Computed values

r2SCAN gives trigonal V-Ir compound VIr2 (space group P-3m1, no. 164) a formation energy of -0.1 eV/atom.